Computed values

r2SCAN on r2SCAN+rVV10 geometries gives a surface Zn atom (bonded to 3 O, and to F of the adsorbate; 0.1 Å above the adsorbate-free surface's top heavy atom; Zn-O 1.96 to 2.09 Å, Zn-adsorbate F 1.90 Å) beside reacted NF3 (split into FN (on O) and 2 × F (on Zn)) on clean (101̄0) surface of wurtzite ZnO (θ = 0.75 nm⁻²) (remark: other products may be lower) a net Bader charge of the zinc atom in the ground state of 1.34 e and a final-state Bader charge of Zn, including the core-hole charge of 1.91 e.